Simulation summary

NiAl2O4 (Imma), (001) surface by DFT-r2SCAN (remark: may be polar) → surface energy σ 1.93 J m-2
Bi4Ga5Rh3O18 (P2) by DFT-r2SCAN → formation energy from the elements -1.53 eV per atom